Calculated properties

non-crystalline HfO₂ carrying 6.7 OH per nm² of surface, C atom (in C2F3O2; bonded to 2 O and C) of reacted CF3COOH (split into C2F3O2 (on Hf) and H (on O)), coverage 0.84 per nm²
functional: PBEsol ΔSCF on r²SCAN+rVV10 geometries
remark: its lab check passed, but had no case like this; one small patch, and a learned potential made the glass; other products may be lower; less sure, as electrons probably drifted into a level that the hole pulls down
C 1s XPS binding energy referred to the vacuum level of the surface before adsorption and calibrated to a single measured peak: 293.34 eV

CH₃-functionalized α-cristobalite SiO₂(101) with 4.9 Si–CH₃ sites/nm², surface C atom (bonded to 3 H, and to N of the adsorbate; 1.1 Å above the adsorbate-free surface's top heavy atom) beside reacted NF3 (split into CH3F2N (with CH3 from the slab, with no bond to the surface) and F (on Si)), coverage 0.61 per nm²
functional: HSE06 ΔSCF on r²SCAN+rVV10 geometries
remark: its lab check passed, but had no case like this; other products may be lower
C 1s XPS binding energy referred to the vacuum level of the surface before adsorption and calibrated to a single measured peak: 291.31 eV

pristine RuAl(110), C atom (in C2H6Al; bonded to 3 H and Al, and to Ru of the surface) of reacted AlHMe2 (split into C2H6Al (on Ru) and H (on Ru)), coverage 1.00 per nm²
functional: PBEsol ΔSCF on r²SCAN+rVV10 geometries
remark: its lab check passed, but had no case like this; other products may be lower
C 1s core-level binding energy relative to EF (calibrated against one experimental peak): 283.64 eV

non-crystalline InGaZnO₄ carrying 6.9 OH per nm² of surface, C atom (in a molecule with no bond to the surface; bonded to 3 C and Ru; one of 2 alike) of intact adsorbed Ru(EtCp)2, coverage 0.86 per nm²
functional: PBEsol ΔSCF on r²SCAN+rVV10 geometries
remark: its lab check passed, but had no case like this; one small patch, and a learned potential made the glass; the surface is metastable, as it has a lower form
C 1s XPS binding energy referred to the vacuum level of the surface before adsorption and calibrated to a single measured peak: 289.65 eV

1 ML H(fcc)/Ru(0001), C atom (in C2H5O; bonded to 3 H and C) of reacted MeCHO (turned into C2H5O (with H from the slab, on Ru)), coverage 0.99 per nm²
functional: PBEsol ΔSCF on r²SCAN+rVV10 geometries
remark: other products may be lower; the hole is probably overscreened in this small cell
C 1s core-level binding energy relative to EF (calibrated against one experimental peak): 284.86 eV

pristine GaAs(110), C atom (bonded to 3 H and C) of intact adsorbed acetic acid, coverage 0.74 per nm²
functional: PBEsol ΔSCF on r²SCAN+rVV10 geometries
remark: its lab check passed, but had no case like this
C 1s XPS binding energy referred to the vacuum level of the surface before adsorption and calibrated to a single measured peak: 290.74 eV

O-terminated TiN(111) (1 ML of O on the sites of the next N layer, with H on one third of the O atoms), C atom (in C5H14AlO; bonded to H, O and 2 C) of reacted AlMe2(OiPr) (turned into C5H14AlO (with H from the slab, on O)), coverage 1.08 per nm²
functional: RPBE ΔSCF on r²SCAN+rVV10 geometries
remark: its lab check passed, but had no case like this; an idealized termination; other products may be lower; the hole is probably overscreened in this small cell
C 1s core-level binding energy relative to EF (calibrated against one experimental peak): 287.86 eV

(0001)-oriented α-Al₂O₃ with its surface hydroxylated to 15.3 bridging OH per nm², C atom (in C3H7Cl2Si; bonded to 3 H and C) of the adsorbed product of the step O-H* + Si(nPr)Cl3 → O-Si(nPr)Cl2* + HCl, coverage 0.73 per nm²
functional: r²SCAN ΔSCF on r²SCAN+rVV10 geometries
remark: its lab check passed, but had no case like this; the product may have lower forms
C 1s XPS binding energy referred to the vacuum level of the surface before adsorption and calibrated to a single measured peak: 289.05 eV

adsorbate-free Mo (110) facet, C atom (in C2H6N; bonded to 3 H and N; one of 2 alike) of the adsorbed product of the step Ta(NMe2)5 → Ta(NMe2)4* + NMe2*, coverage 0.89 per nm²
functional: r²SCAN ΔSCF on r²SCAN+rVV10 geometries
remark: its lab check passed, but had no case like this; the product may have lower forms
C 1s core-level binding energy relative to EF (calibrated against one experimental peak): 285.67 eV

pristine NiAl(110), C atom (bonded to 2 H, C and Al, and to Al of the surface) of intact adsorbed AlEt3, coverage 1.08 per nm²
functional: r²SCAN ΔSCF on r²SCAN+rVV10 geometries
remark: its lab check passed, but had no case like this
C 1s core-level binding energy relative to EF (calibrated against one experimental peak): 283.50 eV

gaseous butane, C atom (bonded to 2 H and 2 C; one of 2 alike), isolated molecule
functional: r²SCAN ΔSCF on r²SCAN+rVV10 geometries
vacuum-referenced C 1s core-level binding energy calibrated against one experimental peak: 290.49 eV
C 1s binding energy shift relative to C bonded to 4 H in gas-phase CH₄: -0.35 eV
initial-state part of BE(C 1s) − BE(1s of C bonded to 4 H in CH₄ gas): 0.35 eV
C 1s BE shift due to final-state effects, referenced to C with 4 bonded H neighbors in CH₄ vapor: -0.70 eV

(0001) surface of AlN with three fluorine atoms for every four outermost aluminum atoms, C atom (in C2H6Al; bonded to 3 H and Al, and to Al of the surface) of reacted AlMe2Cl (split into C2H6Al (on Al and F) and Cl (on Al)), coverage 1.00 per nm²
functional: PBEsol ΔSCF on r²SCAN+rVV10 geometries
remark: its lab check passed, but had no case like this; the slab has an unscreened polarization field; the slab's own field lowers the top's lines by roughly 0.55 eV against the substrate's; other products may be lower
C 1s XPS binding energy referred to the vacuum level of the surface before adsorption and calibrated to a single measured peak: 290.45 eV

pristine β-Si₃N₄(0001), C atom (bonded to H and 2 C, and to Si of the surface; one of 2 alike) of intact adsorbed pyridine, coverage 0.67 per nm²
functional: r²SCAN ΔSCF on r²SCAN+rVV10 geometries
remark: its lab check passed, but had no case like this; the surface is metastable, as it has a lower form
C 1s XPS binding energy referred to the vacuum level of the surface before adsorption and calibrated to a single measured peak: 289.57 eV

gaseous (cyclopentadienyl)tris(dimethylamido)hafnium (HfCp(NMe2)3), C atom (bonded to 3 H and N; one of 6 alike), isolated molecule
functional: PBEsol ΔSCF on r²SCAN+rVV10 geometries
remark: its lab check passed, but lacked some of these elements
vacuum-referenced C 1s core-level binding energy calibrated against one experimental peak: 290.72 eV
C 1s binding energy shift relative to C bonded to 4 H in gas-phase CH₄: -0.12 eV

Si(100)-(2×1), with one OH and one H on each dimer, and every OH on the same side of the row, C atom (in C5H8O2; bonded to 3 H and C; one of 2 alike) of reacted acetylacetone (enol) (inserted into a surface Si-Si bond), coverage 0.85 per nm²
functional: r²SCAN ΔSCF on r²SCAN+rVV10 geometries
remark: other products may be lower
C 1s XPS binding energy referred to the vacuum level of the surface before adsorption and calibrated to a single measured peak: 289.02 eV

Si₀.₅Ge₀.₅(100)-p(2×2) (clean, asymmetric-dimer model), C atom (in C4H10Al; bonded to 3 H and C; one of 2 alike) of reacted AlEt3 (split into C4H10Al (on Ge) and C2H5 (on Si)), coverage 0.82 per nm²
functional: HSE06 ΔSCF on r²SCAN+rVV10 geometries
remark: its lab check passed, but had no case like this; one random arrangement of the alloy; other products may be lower
C 1s XPS binding energy referred to the vacuum level of the surface before adsorption and calibrated to a single measured peak: 289.42 eV

gaseous tris(acetylacetonato)indium (In(acac)3), C atom (bonded to O and 2 C; one of 6 alike), isolated molecule
functional: r²SCAN ΔSCF on r²SCAN+rVV10 geometries
remark: its lab check passed, but lacked some of these elements
vacuum-referenced C 1s core-level binding energy calibrated against one experimental peak: 292.23 eV
C 1s binding energy shift relative to C bonded to 4 H in gas-phase CH₄: 1.39 eV
initial-state part of BE(C 1s) − BE(1s of C bonded to 4 H in CH₄ gas): 2.84 eV
C 1s BE shift due to final-state effects, referenced to C with 4 bonded H neighbors in CH₄ vapor: -1.45 eV

adsorbate-free Co (0001) facet, C atom (in CH3; bonded to 3 H, and to 3 Co of the surface; one of 2 alike) of reacted InMe3 (split into CH3In (on Co) and 2 × CH3 (on Co)), coverage 1.19 per nm²
functional: RPBE ΔSCF on r²SCAN+rVV10 geometries
remark: its lab check passed, but had no case like this; other products may be lower
C 1s core-level binding energy relative to EF (calibrated against one experimental peak): 283.97 eV

clean (010) face of orthorhombic NiSi (Pnma, shortest axis b), C atom (in C2H5Zn; bonded to 2 H, C and Zn, and to Ni of the surface) of reacted ZnEt2 (split into C2H5Zn (on Ni and Si) and C2H5 (on Si)), coverage 0.44 per nm²
functional: RPBE ΔSCF on r²SCAN+rVV10 geometries
remark: its lab check passed, but had no case like this; the thin slab distorts; the surface is metastable, as it has a lower form; other products may be lower
C 1s core-level binding energy relative to EF (calibrated against one experimental peak): 283.48 eV